First-principles data

HSE06 on r2SCAN geometries predicts that an In atom (neighbours O at 2.08, 2.09, 2.14, 2.25, 2.30 and 2.47 Å; nearest metal Zn at 3.19 Å; 5.2 Å from the defect) at an O vacancy (charge +1; the missing O was bonded to 2 In, 1 Ga and 1 Zn; nearest metals Ga at 1.7 Å, In at 2.4 Å, Zn at 2.6 Å, In at 2.8 Å and Zn at 3.2 Å) in amorphous InGaZnO<sub>4</sub> (a-InGaZnO<sub>4</sub>) (remark: a learned potential made the glass; this form is never the stable one in HSE06) has a net s spin on the atom (in its PAW sphere) of 0.002 electrons, a net p spin on the atom (in its PAW sphere) of 0.001 electrons and a net d spin on the atom (in its PAW sphere) of 0.000 electrons.
HSE06 on r2SCAN geometries gives a Ga atom (neighbours O at 1.85, 1.85, 1.89 and 1.91 Å; nearest metal Ga at 2.99 Å; 4.38 Å from the defect) at an O vacancy (charge +1; the missing O was bonded to 3 Ga; nearest metals Ga at 1.8 Å, Ga at 1.9 Å, Ga at 2.6 Å, Ga at 3.1 Å and Ga at 3.5 Å) in amorphous Ga2O3 (remark: a learned potential made the glass; this form is never the stable one in HSE06) a net s spin on the atom (in its PAW sphere) of 0.004 electrons, a net p spin on the atom (in its PAW sphere) of 0.004 electrons and a net d spin on the atom (in its PAW sphere) of 0.001 electrons.
HSE06 on r2SCAN geometries predicts that an O atom (neighbours Ga at 1.90 Å (which has 5 O), Ga at 1.91 Å (4 O), Ga at 1.92 Å (3 O); 3.11 Å from the defect) at an O vacancy (charge +1; the missing O was bonded to 3 Ga; nearest metals Ga at 1.7 Å, Ga at 2.7 Å, Ga at 2.7 Å, Ga at 3.2 Å and Ga at 3.3 Å) in amorphous In-Ga-O with In:Ga = 1:5 (remark: a learned potential made the glass; this form is never the stable one in HSE06) has a net s spin on the atom (in its PAW sphere) of 0.007 electrons and a net p spin on the atom (in its PAW sphere) of 0.042 electrons.
DFT (r2SCAN) gives a Zn atom (neighbours O at 1.94, 1.95, 1.98 and 2.17 Å; nearest metal Ga at 3.01 Å; 5.29 Å from the defect) at an O vacancy holding one H (charge 0; as H on metal; the missing O was bonded to 2 Ga and 1 Zn; nearest metals Zn at 1.9 Å, Ga at 2.0 Å, Ga at 2.0 Å, Zn at 2.5 Å and Ga at 3.3 Å) in amorphous Ga-Zn-O with Ga:Zn = 1:2 (remark: a learned potential made the glass; it may ionize in a larger cell; this form is never the stable one in HSE06) a net s spin on the atom (in its PAW sphere) of 0.007 electrons, a net p spin on the atom (in its PAW sphere) of 0.003 electrons and a net d spin on the atom (in its PAW sphere) of 0.003 electrons.
HSE06 on r2SCAN geometries predicts that an H atom (neighbours Zn at 1.75 Å (which has 4 O), In at 2.12 Å (5 O); nearest O at 2.40 and 2.56 Å) with the most spin in its sphere at interstitial H (charge 0; as H on metal; nearest metals Zn at 1.7 Å, In at 2.1 Å, Zn at 3.0 Å, Zn at 3.3 Å and In at 3.4 Å) in amorphous In-Zn-O with In:Zn = 2:1 (remark: a learned potential made the glass; the structure isn't a minimum in HSE06; this form is never the stable one in HSE06) has a net s spin on the atom (in its PAW sphere) of 0.229 electrons.
LAK on r2SCAN geometries predicts that an O atom (neighbours Ga at 1.84 Å (which has 4 O), Ga at 1.86 Å (3 O), Zn at 1.94 Å (4 O); 3.36 Å from the defect) at an O vacancy holding one H (charge 0; as H on metal; the missing O was bonded to 3 Ga; nearest metals Ga at 1.7 Å, Ga at 2.2 Å, Ga at 2.3 Å, Zn at 3.2 Å and Ga at 3.5 Å) in amorphous Ga-Zn-O with Ga:Zn = 5:1 (remark: a learned potential made the glass; this form is never the stable one in HSE06) has a net s spin on the atom (in its PAW sphere) of 0.008 electrons and a net p spin on the atom (in its PAW sphere) of 0.054 electrons.
DFT (r2SCAN) gives a Zn atom (neighbours O at 1.92, 1.93, 1.97 and 2.13 Å; nearest metal Zn at 3.09 Å; 2.26 Å from the defect) at interstitial H (charge 0; as H on metal; nearest metals Zn at 1.8 Å, Zn at 2.3 Å, Zn at 2.3 Å, Ga at 2.3 Å and Ga at 2.5 Å) in amorphous mixed oxide of indium, gallium and zinc in the atomic proportions 4:1:1 (remark: a learned potential made the glass; the structure isn't a minimum in HSE06; this form is never the stable one in HSE06) a net s spin on the atom (in its PAW sphere) of -0.003 electrons, a net p spin on the atom (in its PAW sphere) of -0.004 electrons and a net d spin on the atom (in its PAW sphere) of 0.005 electrons.
DFT (r2SCAN) gives an O atom (neighbours Zn at 1.93 Å (which has 4 O), Zn at 1.95 Å (4 O), Zn at 1.96 Å (3 O), In at 2.29 Å (6 O); 3.34 Å from the defect) at an O vacancy (charge +1; the missing O was bonded to 1 In and 2 Zn; nearest metals Zn at 1.7 Å, Zn at 1.9 Å, In at 2.4 Å, In at 3.4 Å and Zn at 3.6 Å) in amorphous In-Zn-O with In:Zn = 1:1 (remark: a learned potential made the glass; it may ionize in a larger cell; this form is never the stable one in HSE06) a net s spin on the atom (in its PAW sphere) of 0.004 electrons and a net p spin on the atom (in its PAW sphere) of 0.048 electrons.
LAK on r2SCAN geometries predicts that a Zn atom (neighbours O at 1.89, 1.97 and 2.02 Å; nearest metal Ga at 2.78 Å; 1.72 Å from the defect) at an O vacancy (charge +1; the missing O was bonded to 1 Ga and 2 Zn; nearest metals Zn at 1.7 Å, Ga at 1.9 Å, Zn at 2.1 Å, Ga at 3.1 Å and Ga at 3.4 Å) in amorphous Ga-Zn-O with Ga:Zn = 1:1 (remark: a learned potential made the glass; this form is never the stable one in HSE06) has a net s spin on the atom (in its PAW sphere) of 0.033 electrons, a net p spin on the atom (in its PAW sphere) of 0.052 electrons and a net d spin on the atom (in its PAW sphere) of 0.016 electrons.
LAK on r2SCAN geometries predicts that an O atom (neighbours Ga at 1.85 Å (which has 4 O), Ga at 1.87 Å (4 O), Ga at 1.88 Å (3 O); 3.3 Å from the defect) at an O vacancy holding one H (charge 0; as H on metal; the missing O was bonded to 3 Ga; nearest metals Ga at 1.7 Å, Ga at 1.7 Å, Ga at 2.0 Å, Ga at 3.3 Å and Zn at 3.4 Å) in amorphous Ga-Zn oxide (Ga:Zn = 2:1) (remark: a learned potential made the glass; this form is never the stable one in HSE06) has a net s spin on the atom (in its PAW sphere) of 0.005 electrons and a net p spin on the atom (in its PAW sphere) of 0.028 electrons.
HSE06 on r2SCAN geometries predicts that a Ga atom (neighbours O at 1.82, 1.83 and 1.86 Å; nearest metal Ga at 3.03 Å; 1.84 Å from the defect) with the most spin in its sphere at an O vacancy (charge +1; the missing O was bonded to 1 In and 2 Ga; nearest metals Ga at 1.8 Å, In at 1.9 Å, Ga at 2.8 Å, Ga at 3.2 Å and Ga at 3.6 Å) in amorphous mixed oxide of indium, gallium and zinc in the atomic proportions 2:3:1 (remark: a learned potential made the glass; this form is never the stable one in HSE06) has a net s spin on the atom (in its PAW sphere) of 0.058 electrons, a net p spin on the atom (in its PAW sphere) of 0.085 electrons and a net d spin on the atom (in its PAW sphere) of 0.010 electrons.